DFT results

ordered Sn<sub>2.5</sub>Si<sub>0.5</sub>C (space group Pm) by PET-OMat-S (machine-learned potential) => highest zone-centre vibration of the computed cell 1062 cm⁻¹
PtTe (space group P4<sub>2</sub>/mmc) by r2SCAN+SOC => density of states within about 0.2 eV of the Fermi level 0.091 states/eV per atom
NiIrScMg (space group F-43m), (110) facet, film thickness 4.4 Å by r²SCAN => theoretical band gap 0.0 eV
NbTaAsP (space group P1), Ge substituting for P (GeP) (next to 2 Nb and 4 Ta), 1/12 substitution by r²SCAN => lattice constant a 3.392 Å, lattice constant b 3.402 Å, lattice constant c 17.55 Å, mean distance from the doped site to its 6 nearest neighbours 2.611 Å, change in volume per atom 0.478 %